## a-As2Se3, reaction As-As + HF → As-F + H-As of one molecule with one As-As bond, at one 2.52 Å bond picked as typical, with the attacked As bonded to 2 Se and 1 As, and the leaving As to 2 Se and 1 As at angles of 93° and 106° to the bond, in the product
r²SCAN+rVV10 results
remark: a learned potential made the glass
distance between the attacked and leaving As atoms: 3.62 Å
separation between the As under attack and the incoming molecule's F: 1.82 Å
separation between the incoming molecule's F and the transferred H: 2.87 Å
distance d(As–H) between the leaving and transferred atoms: 1.54 Å

## clean anatase TiO2(101) surface, ordered monolayer of the thiol C11H25NS (R-SH → RS* + H*, R = 11-aminoundecyl, H* on a surface anion), molecules packed at 2.58 per nm², 1 to a cell
optB88-vdW on rev-vdW-DF2 geometries results
remark: this kind of calculation missed its lab check; such changes were mostly too negative; protons moved, so the layer isn't quite the equation's product
work function shift ΔΦ on coating (vacuum-level step, excluding band bending): -1.07 eV